Computed values

C_O in m-HfO₂ (3-coordinate O site, mean O–Hf bond length 2.08 Å, spin-only moments 1 μB (charge +1) and 0 μB (charge 0), charge 0 in a higher-lying local minimum) was studied in DD-r2SCAN (remark: it has rearranged away from the named sites; one charge is never the lowest (negative U)), where its mass-weighted displacement ΔQ between the charge states (+1/0) equals 5.02 amu^½ Å and its largest displacement of an atom between the charge states (+1/0) equals 0.49 Å.